Simulation summary

polar o-phase (Pca21) HfO2 (111) film with 5 layers of metal ions and vacuum on both sides, polar c axis, 1×2 supercell, 1 OH⁻ adsorbed on the positive surface and as many H⁺ on the negative surface per 90 Å² cell by r²SCAN+rVV10 (remark: not checked against measurements) => average nearest-neighbour bond length in cation plane 1 starting from the polarisation's positive face 2.124 Å, average nearest-neighbour bond length in cation plane 2 starting from the polarisation's positive face 2.127 Å, average nearest-neighbour bond length in cation plane 3 starting from the polarisation's positive face 2.129 Å, average nearest-neighbour bond length in cation plane 4 starting from the polarisation's positive face 2.129 Å, average nearest-neighbour bond length in cation plane 5 starting from the polarisation's positive face 2.109 Å
free-standing (100) slab of antipolar orthorhombic (Pbca) ZrO2 with 6 cation layers, indices based on a 10.1 × 5.3 × 5.1 Å unit cell, bare surfaces by r²SCAN+rVV10 (remark: not checked against measurements) => average bond distance in metal layer 1 counting inward from the surface (mean of top and bottom) 2.088 Å, average bond distance in metal layer 2 counting inward from the surface (mean of top and bottom) 2.147 Å, average bond distance in metal layer 3 counting inward from the surface (mean of top and bottom) 2.153 Å
self-standing TiO2(001) film of 6 cationic layers derived from the bulk brookite structure, orientation given for a 9.2 × 5.4 × 5.1 Å bulk cell, each surface carrying 1 adsorbed NH3 per 50 Å² by r²SCAN+rVV10 (remark: not checked against measurements) => average bond distance in metal layer 1 counting inward from the surface (mean of top and bottom) 1.883 Å, average bond distance in metal layer 2 counting inward from the surface (mean of top and bottom) 1.939 Å, average bond distance in metal layer 3 counting inward from the surface (mean of top and bottom) 1.942 Å
unsupported w-ZnO(11-20) film (P6_3mc, 6 cation layers), nothing adsorbed on either face by r²SCAN+rVV10 (remark: not checked against measurements) => average bond distance in metal layer 1 counting inward from the surface (mean of top and bottom) 1.889 Å, average bond distance in metal layer 2 counting inward from the surface (mean of top and bottom) 1.966 Å, average bond distance in metal layer 3 counting inward from the surface (mean of top and bottom) 1.973 Å
free-standing (210) slab of antipolar orthorhombic (Pbca) Hf0.5Zr0.5O2 with 3 cation layers, hkl relative to a 10.0 Å × 5.2 Å × 5.1 Å cell, alternating Hf and Zr cation planes, unpassivated by r²SCAN+rVV10 (remark: not checked against measurements; it may have no barrier to the lower form; only metastable) => average bond distance in metal layer 1 counting inward from the surface (mean of top and bottom) 2.053 Å, average bond distance in metal layer 2 counting inward from the surface (mean of top and bottom) 2.145 Å
a free-standing (10-10) film of 12 cation layers cut from α (corundum, R-3c) Al2O3, indexed on a 4.8 × 4.8 × 13.0 Å cell, at -2% biaxial strain, bare by r²SCAN+rVV10 (remark: not checked against measurements) => average bond distance in metal layer 1 counting inward from the surface (mean of top and bottom) 1.792 Å, average bond distance in metal layer 2 counting inward from the surface (mean of top and bottom) 1.857 Å, average bond distance in metal layer 3 counting inward from the surface (mean of top and bottom) 1.865 Å, average bond distance in metal layer 4 counting inward from the surface (mean of top and bottom) 1.887 Å, average bond distance in metal layer 5 counting inward from the surface (mean of top and bottom) 1.886 Å, average bond distance in metal layer 6 counting inward from the surface (mean of top and bottom) 1.880 Å
a free-standing (0001) film of 6 cation layers cut from wurtzite (P63mc) AlN, 2×2 cell, with 3 × (Cl⁻ added on the positive face and H⁺ added on the negative face) per 33 Å² cell by r²SCAN+rVV10 (remark: not checked against measurements) => average nearest-neighbour bond length in cation plane 1 starting from the polarisation's positive face 1.991 Å, average nearest-neighbour bond length in cation plane 2 starting from the polarisation's positive face 1.891 Å, average nearest-neighbour bond length in cation plane 3 starting from the polarisation's positive face 1.890 Å, average nearest-neighbour bond length in cation plane 4 starting from the polarisation's positive face 1.890 Å, average nearest-neighbour bond length in cation plane 5 starting from the polarisation's positive face 1.891 Å, average nearest-neighbour bond length in cation plane 6 starting from the polarisation's positive face 1.876 Å
β-Ga2O3 film (C2/m phase, (001) orientation, free-standing, 6 cation layers), Miller indices referred to a 12.2 × 3.0 × 5.8 Å cell, under +2% biaxial strain, clean surfaces by r²SCAN+rVV10 (remark: not checked against measurements) => average bond distance in metal layer 1 counting inward from the surface (mean of top and bottom) 1.850 Å, average bond distance in metal layer 2 counting inward from the surface (mean of top and bottom) 1.884 Å, average bond distance in metal layer 3 counting inward from the surface (mean of top and bottom) 1.939 Å